Computed values

Within r²SCAN, a vacancy–hydrogen defect pair (V_C–H_i) in β-silicon carbide (3C polytype, charge +1, Cs but nearly C2v symmetry) is found to have a length of the shortest H–Si bond at the defect center in a supercell of 90 lattice sites with single-k-point sampling of 1.619 Å and a total magnetic moment (spin contribution) of 0 μ_B.